{"compound": "amorphous oxide with a metal composition of In:Ga:Zn = 1:1:4", "system": "O atom (neighbours Zn at 1.92 Å (which has 4 O), Zn at 1.97 Å (4 O), In at 2.09 Å (4 O), In at 2.34 Å (6 O); 2.88 Å from the defect) at an O vacancy holding one H (charge +1; as H on metal; the missing O was bonded to 1 In, 1 Ga and 2 Zn; nearest metals Ga at 1.9 Å, Zn at 2.0 Å, In at 2.5 Å, Zn at 2.6 Å and Zn at 3.3 Å)", "method": "LAK ΔSCF on r²SCAN geometries", "remark": "not checked against measurements; a learned potential made the glass; without the cell's charged background, about 0.2 eV higher per unit of positive charge", "XPS chemical shift ΔE_b of the O 1s level relative to its mean in the defect-free film [eV]": 0.20}
{"compound": "a-InGaO (In:Ga = 1:1)", "system": "O atom (neighbours In at 2.16 Å (which has 6 O), In at 2.16 Å (6 O), In at 2.22 Å (5 O), In at 2.32 Å (4 O); 3.7 Å from the defect) at an O vacancy (charge 0; the missing O was bonded to 4 In; nearest metals In at 1.7 Å, In at 2.1 Å, In at 2.5 Å, In at 2.6 Å and Ga at 3.8 Å)", "method": "r²SCAN ΔSCF", "remark": "not checked against measurements; a learned potential made the glass; includes a lasting rearrangement of the glass", "XPS chemical shift ΔE_b of the O 1s level relative to its mean in the defect-free film [eV]": -0.25}
{"compound": "Si(111) surface with each topmost Si atom capped by one CH3", "system": "O atom (in CO2; bonded to C, and to Si of the surface) of reacted CO2 (turned into C2H3O2 (with CH3 from the slab, on Si)), at a coverage of 0.87/nm²", "method": "HSE06 ΔSCF on r²SCAN+rVV10 geometries", "remark": "not checked against measurements; other products may be lower", "O 1s CLS vs. C-bonded O in gas-phase CO2 [eV]": -4.83}
{"compound": "bixbyite indium oxide", "space_group": "Ia-3", "system": "C(O) center, charge +4, atom: O with 1 C at 1.29 Å and 2 In at 2.23 to 2.34 Å, 1.3 Å from the defect", "method": "r²SCAN ΔSCF", "remark": "such values missed their lab check; metastable, as the same atoms form a lower defect", "O 1s core-level binding energy shift from the defect-free crystal [eV]": 4.38, "initial-state contribution to the O 1s core-level shift relative to the perfect crystal [eV]": 3.82, "final-state term of the O 1s CLS (referenced to the defect-free bulk) [eV]": 0.56}
{"compound": "alpha-alumina", "space_group": "R-3c", "system": "Ni(Al) center, charge +1, atom: O with 1 Ni at 1.88 Å and 3 Al at 1.88 to 2.03 Å, 1.9 Å from the defect", "method": "PBEsol ΔSCF on r²SCAN geometries", "remark": "such values missed their lab check", "O 1s core-level binding energy shift from the defect-free crystal [eV]": 0.24}
{"compound": "clean (110) surface of RuAl", "system": "O atom (bonded to C, and to Al and Ru of the surface) of intact adsorbed acetic acid, at a coverage of 1.00/nm²", "method": "PBEsol ΔSCF on r²SCAN+rVV10 geometries", "remark": "not checked against measurements", "O 1s BE shift (after adding the work function of the surface without adsorbates, reference: O attached to C in AcOH vapor) [eV]": -1.81}
{"compound": "amorphous In-Ga-Zn oxide (In:Ga:Zn = 1:3:2)", "system": "O atom (neighbours Ga at 1.82 Å (which has 4 O), Ga at 1.91 Å (6 O), Zn at 2.00 Å (5 O)), defect-free, quenched sample 1", "method": "r²SCAN ΔSCF", "remark": "not checked against measurements; a learned potential made the glass", "XPS chemical shift ΔE_b of the O 1s level relative to its mean in the defect-free film [eV]": -0.18}
{"compound": "amorphous InGaZnO4 cooled from the melt at 3 K/ps", "system": "O atom (neighbours Ga at 1.91 Å (which has 5 O), Ga at 1.92 Å (5 O), Zn at 1.94 Å (4 O); 2.79 Å from the defect) at an O vacancy holding one H (charge +1; as H on metal; the missing O was bonded to 1 Ga and 3 Zn; nearest metals Ga at 1.8 Å, Zn at 1.9 Å, Zn at 2.9 Å, Zn at 3.1 Å and Ga at 3.3 Å)", "method": "LAK ΔSCF on r²SCAN geometries", "remark": "not checked against measurements; a learned potential made the glass; includes a lasting rearrangement of the glass; without the cell's charged background, about 0.2 eV higher per unit of positive charge", "XPS chemical shift ΔE_b of the O 1s level relative to its mean in the defect-free film [eV]": 0.31}
{"compound": "a-GaZnO (Ga:Zn = 5:1)", "system": "O atom (neighbours Ga at 1.88 Å (which has 4 O), Ga at 1.98 Å (4 O), Ga at 2.05 Å (5 O), Zn at 2.15 Å (4 O); 3.74 Å from the defect) at an O vacancy holding one H (charge -1; as H on metal; the missing O was bonded to 3 Ga; nearest metals Ga at 1.3 Å, Ga at 2.0 Å, Ga at 2.4 Å, Ga at 3.0 Å and Ga at 3.5 Å)", "method": "HSE06 ΔSCF on r²SCAN geometries", "remark": "not checked against measurements; a learned potential made the glass; metals trap two of the electrons, and in HSE06 such forms are almost never as stable as charge +1; without the cell's charged background, about 0.2 eV higher per unit of positive charge", "XPS chemical shift ΔE_b of the O 1s level relative to its mean in the defect-free film [eV]": 0.28}
{"compound": "TiN(001)/a-ZrO2/TiN(001) stack", "system": "O atom (bonded to 3 Zr at 2.06 to 2.11 Å; 4.2 Å into the amorphous ZrO2 from the electrode's outer plane) in a stack", "method": "PBEsol ΔSCF on r²SCAN geometries", "remark": "atoms' shifts narrowly missed their lab check; one small model of the interface; the stack has a lower, rebuilt form; the shift's zero is unsure by a few tenths of an eV", "oxygen 1s binding energy minus its average over the amorphous ZrO2 region 3 to 5.5 Å away from the metal [eV]": 0.27, "initial-state shift of the oxygen 1s binding energy from its average in the amorphous ZrO2 at distances of 3 to 5.5 Å from the metal [eV]": 0.18, "final-state part of the O 1s CLS (vs. a-ZrO2 mean, 3–5.5 Å from the metal) [eV]": 0.09}
{"compound": "amorphous oxide with a metal composition of In:Ga:Zn = 5:1:3", "system": "O atom (neighbours Zn at 1.88 Å (which has 3 O), Zn at 2.05 Å (5 O), In at 2.07 Å (4 O); H at 2.26 Å; 2.26 Å from the defect) at an O vacancy holding one H (charge -1; as H on metal; the missing O was bonded to 1 Ga and 2 Zn; nearest metals In at 1.6 Å, In at 1.8 Å, Zn at 1.9 Å, Zn at 3.5 Å and In at 3.6 Å)", "method": "LAK ΔSCF on r²SCAN geometries", "remark": "not checked against measurements; a learned potential made the glass; it may ionize in a larger cell; metals trap two of the electrons, and in HSE06 such forms are almost never as stable as charge +1; without the cell's charged background, about 0.2 eV higher per unit of positive charge", "XPS chemical shift ΔE_b of the O 1s level relative to its mean in the defect-free film [eV]": -1.54}
{"compound": "a-InGaO (In:Ga = 3:1)", "system": "O atom (neighbours Ga at 1.85 Å (which has 4 O), In at 2.17 Å (5 O), In at 2.23 Å (6 O), In at 2.56 Å (6 O); 2.81 Å from the defect) at interstitial H (charge -1; as H on metal; nearest metals In at 1.9 Å, In at 2.0 Å, Ga at 2.8 Å, Ga at 3.2 Å and In at 3.4 Å)", "method": "r²SCAN ΔSCF", "remark": "not checked against measurements; a learned potential made the glass; usually not the lowest form at this charge; without the cell's charged background, about 0.2 eV higher per unit of positive charge", "XPS chemical shift ΔE_b of the O 1s level relative to its mean in the defect-free film [eV]": -0.02}